| compound | symmetry | functional | me* [m0] |
|---|---|---|---|
| cubic CdK₆F₈ | Fm3̄m, #225 | DFT-r2SCAN | 0.62 |
| trigonal VBaTlF₆ | P3m1, #156 | r2SCAN+U | 37.00 |
| KBa3NpS6 | R-3c | r2SCAN+rVV10 | 4.60 |
| orthorhombic BiLa₃O₄Se₃ | Amm2, #38 | DFT-r2SCAN | 0.31 |
| Ba2Ag2ZnO2Se2 | Cmce | DFT-r2SCAN | 0.30 |
| β-NaLiSO4 | P31c | DFT-r2SCAN | 0.58 |
| cubic ZrBaSe₃ | Pm3̄m, #221 | r2SCAN+rVV10 | 0.24 |
| monoclinic SrBiO₄B | C2/m, #12 | DFT-r2SCAN | 0.80 |
| K3NaMgCl6 | R-3c | r2SCAN+rVV10 | 0.43 |
| monoclinic NbRhCa₂O₆ | P2₁/c, #14 | DFT-r2SCAN | 0.63 |
| orthorhombic WMg₂SrN₄ | Pmn2₁, #31 | DFT-r2SCAN | 0.94 |
| C9H18AgClN6S3 | R3c | r2SCAN+rVV10 | 7.40 |
| CsCl-type CaTe | - | r2SCAN+rVV10 | 0.42 |
| LiNbO3-type TaLiO₃ | - | DFT-r2SCAN | 1.40 |
| orthorhombic InLaBa₂O₅ | Cmc2₁, #36 | DFT-r2SCAN | 0.45 |
| hexagonal ordered BaTe₀.₅S₀.₅ | P6₃/mmc, #194 | r2SCAN+rVV10 | 0.53 |
| monoclinic FeC₆O₄Cl₂·3H₂O | C2/c, #15 | r2SCAN+U+rVV10 | 7.20 |
| monoclinic PdMg₂H₄ | C2/c, #15 | DFT-r2SCAN | 0.62 |
| rhombohedral In₂NiPbO₆ | R3, #146 | r2SCAN+U | 0.20 |
| Pb3CrO6 | Cmc21 | r2SCAN+rVV10 | 1.90 |
| rhombohedral WNa₃O₃F₃ | R3, #146 | DFT-r2SCAN | 3.10 |
| trigonal RbHoS₂O₈ | P3̄, #147 | DFT-r2SCAN | 0.61 |
| Mg2HgS3 | Fdd2 | DFT-r2SCAN | 0.28 |
| orthorhombic CuCeSrSeS₂ | Cmcm, #63 | DFT-r2SCAN | 1.00 |
| Ba3AlBi3 | Cmce | r2SCAN+rVV10 | 0.54 |
| tetragonal PbAgSeF | P4/nmm, #129 | DFT-r2SCAN | 0.74 |
| monoclinic Ga₂HgBr₈ | C2/m, #12 | r2SCAN+rVV10 | 0.85 |
| SrTa2O6 | C2/m | DFT-r2SCAN | 1.30 |
| triclinic C₁₈H₁₂CuIN₆S₂ | P1̄, #2 | r2SCAN+rVV10 | 16.00 |
| orthorhombic PaPtRbS₃ | Cmcm, #63 | r2SCAN+rVV10 | 11.00 |
| monoclinic PaRbOBr₄ | C2/m, #12 | r2SCAN+rVV10 | 34.00 |
| tetragonal FeCuGdBaO₅ | P4mm, #99 | r2SCAN+U | 0.99 |